tetragonal intermetallic CaRhSn3 (I4mm) / r2SCAN meta-GGA / states at Fermi level with spin-orbit coupling: 0.37 per eV per atom
tetragonal intermetallic Zr5Co2Au (I4/mcm) / r2SCAN meta-GGA / states at Fermi level with spin-orbit coupling: 0.72 per eV per atom
cubic intermetallic HfRhPdGa (F-43m) / r2SCAN meta-GGA / states at Fermi level with spin-orbit coupling: 0.58 per eV per atom
Sc2Hf4Sn3N3 (C2/c) / r2SCAN meta-GGA / states at Fermi level with spin-orbit coupling: 0.35 per eV per atom
monoclinic thallium copper selenide Tl5Cu14Se10 (C2/m) / r2SCAN meta-GGA / states at Fermi level with spin-orbit coupling: 0.26 per eV per atom
ScPtSi (P-6m2) / r2SCAN meta-GGA / states at Fermi level with spin-orbit coupling: 0.34 per eV per atom / cohesive energy with spin-orbit coupling: 5.79 eV/atom
hexagonal intermetallic TiPt3 (P6_3/mmc) / r2SCAN meta-GGA / states at Fermi level with spin-orbit coupling: 0.21 per eV per atom / cohesive energy with spin-orbit coupling: 5.91 eV/atom
monoclinic thallium uranium telluride Tl5UTe4 (C2/m) / r²SCAN+rVV10 / states at Fermi level with spin-orbit coupling: 0.22 per eV per atom
monoclinic barium platinum antimonide Ba3Pt2Sb4 (C2/m) / r²SCAN+rVV10 / states at Fermi level with spin-orbit coupling: 0.26 per eV per atom
monoclinic niobium tungsten selenide Nb3WSe8 (Cm) / r²SCAN+rVV10 / states at Fermi level with spin-orbit coupling: 0.23 per eV per atom
orthorhombic LaY2Au2Zn2Si4 (Immm) / r2SCAN meta-GGA / states at Fermi level with spin-orbit coupling: 0.32 per eV per atom
tetragonal intermetallic CrPd12Pt3 (P4/mmm) / r2SCAN meta-GGA / states at Fermi level with spin-orbit coupling: 1.36 per eV per atom
cubic rubidium cadmium plutonium oxide Rb2CdPuO6 (Fm-3m) / r2SCAN meta-GGA / states at Fermi level with spin-orbit coupling: 0.35 per eV per atom
orthorhombic palladium vanadium telluride Pd2VTe6 (Pnnm) / r²SCAN+rVV10 / states at Fermi level with spin-orbit coupling: 0.41 per eV per atom
orthorhombic intermetallic Ta2RhAu (Pmmm) / r2SCAN meta-GGA / states at Fermi level with spin-orbit coupling: 0.62 per eV per atom
tetragonal intermetallic CaY2Pt2 (P4/mbm) / r2SCAN meta-GGA / states at Fermi level with spin-orbit coupling: 0.77 per eV per atom / cohesive energy with spin-orbit coupling: 5.14 eV/atom
monoclinic intermetallic ZnIn4Sn (P2_1/c) / r2SCAN meta-GGA / states at Fermi level with spin-orbit coupling: 0.40 per eV per atom
orthorhombic intermetallic SrPtIn2 (Cmcm) / r2SCAN meta-GGA / states at Fermi level with spin-orbit coupling: 0.40 per eV per atom
TaMnFe (Imma) / r2SCAN meta-GGA / states at Fermi level with spin-orbit coupling: 0.55 per eV per atom / cohesive energy with spin-orbit coupling: 5.21 eV/atom
Ti3V3Au2 (Pmm2) / r2SCAN meta-GGA / states at Fermi level with spin-orbit coupling: 0.73 per eV per atom
NiTeSe (P3m1) / r²SCAN+rVV10 / states at Fermi level with spin-orbit coupling: 0.42 per eV per atom
hexagonal intermetallic BaPd6Sn4 (P-6m2) / r2SCAN meta-GGA / states at Fermi level with spin-orbit coupling: 0.43 per eV per atom
hexagonal intermetallic Sc3Au2Sn3 (P-62m) / r2SCAN meta-GGA / states at Fermi level with spin-orbit coupling: 0.55 per eV per atom
orthorhombic intermetallic Ta6Nb5W (Immm) / r2SCAN meta-GGA / states at Fermi level with spin-orbit coupling: 1.25 per eV per atom / cohesive energy with spin-orbit coupling: 7.05 eV/atom